Task: estimate the PBEsol result for the band of the bend of SiH bonded to two Cl and Ge (the lower in wavenumber of 2 such; one mode per cell) at the reacting site after the step SiH2Cl2(g) → SiHCl2* + H* (at two bonded surface atoms (bare Ge and bare Ge)) on otherwise H-terminated Si(110) (cell covering 1.3 square nanometres) (remark: the product may have lower forms).
Answer: ν̃_harm 699 cm-1

Task: estimate the r2SCAN result for interstitial carbon in 4H-SiC [No. 186] (4H polytype, charge 0, Cs symmetry, local vibrational mode: the 2nd highest of 4, an asymmetric Si-C-Si stretch) (remark: the ground state's spin is unsure).
Answer: ν_harm 1040 cm-1 and ω_harm (¹²C → ¹³C at the defect's C) 1009 cm-1

Q: What does PBEsol at r2SCAN's lattice give for the hydrogen–vacancy complex (H_i–V_Si) in α-quartz SiO2 (charge +1, C1 symmetry, local vibrational mode: the highest of 3 found about its light atoms, mainly a stretch of O-H) (remark: further local modes may be missing; may depend on the cell's size and k-points)?
A: The ν_harm is 3615 cm-1.

Q: What does r2SCAN give for the hydrogen–arsenic complex (H_i–As_N) in Ga1 N1 (charge +1, Cs symmetry, local vibrational mode: the 4th highest of 4, mostly of atoms other than the defect's H, in a phonon gap) (remark: its lab check passed, but had no case like this)?
A: The ν_harm is 411 cm-1, the harmonic wavenumber with deuterium substituted for the hydrogen atom of the defect is 401 cm-1 and the harmonic wavenumber after ¹⁴N → ¹⁵N isotope substitution at an N site 1.03 Å from the defect H atom is 402 cm-1.

Q: What does r2SCAN+rVV10 give for the band of the bend of OH bonded to two Al (mixed with the bend of OH bonded to two Al and Hf; the highest in wavenumber of 4 such; one mode per cell) at the reacting site after the step O-H* + Hf(MeCp)2Me(OMe) → O-Hf(MeCp)2(OMe)* + CH4 on α-Al2O3(0001) (hydroxylated, bridging OH: 15.3 nm⁻²) (cell covering 1.4 square nanometres) (remark: such values missed their lab check in r2SCAN+rVV10; the product may have lower forms)?
A: The ν̃_harm is 993 cm-1 and the harmonic vibrational frequency upon H-to-D isotopic substitution is 765 cm-1.

Q: What does ωB97X-D3(BJ) give for gaseous Sb(OH) (name: hydroxoantimony)?
A: The vibrational wavenumber in the harmonic approximation (mode 1 out of 3, lowest first) is 628 cm-1, the vibrational wavenumber in the harmonic approximation (mode 2 out of 3, lowest first) is 806 cm-1 and the vibrational wavenumber in the harmonic approximation (mode 3 out of 3, lowest first) is 3884 cm-1.

Task: estimate the ωB97X-D3(BJ) result for gaseous TiI3⁻ (triplet, anion of: titanium triiodide).
Answer: vibrational wavenumber in the harmonic approximation (mode 1 out of 6, lowest first) 35 cm-1, vibrational wavenumber in the harmonic approximation (mode 2 out of 6, lowest first) 40 cm-1, vibrational wavenumber in the harmonic approximation (mode 3 out of 6, lowest first) 62 cm-1, vibrational wavenumber in the harmonic approximation (mode 4 out of 6, lowest first) 130 cm-1, vibrational wavenumber in the harmonic approximation (mode 5 out of 6, lowest first) 271 cm-1 and vibrational wavenumber in the harmonic approximation (mode 6 out of 6, lowest first) 291 cm-1

Q: What does HSE06 at r2SCAN's lattice give for the vacancy–silicon complex (V_O–Si_Hf) in monoclinic HfO2 (charge +2, at a 3-fold site of O and a 4-fold site of O, C1 symmetry, local vibrational mode: the highest of 2) (remark: its lab check passed, but had no case like this; may lie within the host's longitudinal optical band)?
A: The ν_harm is 858 cm-1.

Task: estimate the r2SCAN+rVV10 result for the band of the scissor of AsH2 bonded to Ge (one mode per cell) at the reacting site after the step AsH3(g) + H* → AsH2* + H2(g) (at a surface Ge atom) on Ge(111) with an adlayer of H (cell covering 1.2 square nanometres) (remark: the product may have lower forms).
Answer: ν̃_harm 972 cm-1 and harmonic vibrational frequency upon H-to-D isotopic substitution 692 cm-1

Task: estimate the r2SCAN result for the hydrogen–zinc complex (H_i–Zn_Ga) in Ga1 P1 (charge 0, C3v symmetry, local vibrational mode: the 4th highest of 4, mostly of atoms other than the defect's H, in a phonon gap) (remark: its lab check passed, but had no case like this).
Answer: ν_harm 283 cm-1

Q: What does ωB97X-D3(BJ) give for gaseous SbOBr2⁻ (singlet, anion of: dibromooxoantimony)?
A: The vibrational wavenumber in the harmonic approximation (mode 1 out of 6, lowest first) is 66 cm-1, the vibrational wavenumber in the harmonic approximation (mode 2 out of 6, lowest first) is 148 cm-1, the vibrational wavenumber in the harmonic approximation (mode 3 out of 6, lowest first) is 167 cm-1, the vibrational wavenumber in the harmonic approximation (mode 4 out of 6, lowest first) is 212 cm-1, the vibrational wavenumber in the harmonic approximation (mode 5 out of 6, lowest first) is 227 cm-1 and the vibrational wavenumber in the harmonic approximation (mode 6 out of 6, lowest first) is 867 cm-1.

Q: What does HSE06 at r2SCAN's lattice give for Ga on In's site next to N on O's site in bixbyite In2O3 [Ia-3] (charge -1, C1 symmetry, local vibrational mode: the only one) (remark: its lab check passed, but had no case like this)?
A: The ν_harm is 696 cm-1.

Task: estimate the r2SCAN+rVV10 result for the band of the symmetric C-H stretch of CH3 bonded to Si (one mode per cell) at the reacting site before the step Cl* + SiMe3* → SiMe3Cl (earlier: SiMe3Cl dissociates at its bond to Cl) on bare Ru(0001) (1.0 nm² cell) (remark: such values missed their lab check in r2SCAN+rVV10).
Answer: ν̃_harm 2991 cm-1, anharmonic wavenumber estimated from a Morse potential 2862 cm-1 and harmonic vibrational frequency upon H-to-D isotopic substitution 2147 cm-1

Task: estimate the r2SCAN+rVV10 result for the band of the Si-O stretch of O bonded to Si and two Zn (one mode per cell) at the reacting site after the step O-H* + SiMe3(NMe2) → O-SiMe3* + HNMe2 on hydroxyl-covered wurtzite-type ZnO(0001) with 5.6 bridged OH groups per nm² (cell covering 1.1 square nanometres) (remark: such values missed their lab check in r2SCAN+rVV10; the slab has an unscreened polarization field; the product may have lower forms).
Answer: ν̃_harm 942 cm-1 and harmonic vibrational frequency upon H-to-D isotopic substitution 923 cm-1

Task: estimate the RPBE at r2SCAN's lattice result for the hydrogen–silicon complex (H_i–Si_Ga) in monoclinic Ga2O3 (charge 0, at a 4-fold site of Ga, C1 symmetry, local vibrational mode: the highest of 5, mainly a stretch of Si-H) (remark: rough, as the stretch pulls hard on its neighbours).
Answer: ν_harm 1916 cm-1

Task: estimate the rev-vdW-DF2 result for the band of the torsion of OH bonded to Sn (3 modes per cell) on hydroxylated rutile SnO2(110), with 4.7 terminal OH and 4.7 bridging OH per nm² (cell covering 1.3 square nanometres) (remark: such values missed their lab check in r2SCAN+rVV10).
Answer: intensity-weighted band centre (harmonic) 581 cm-1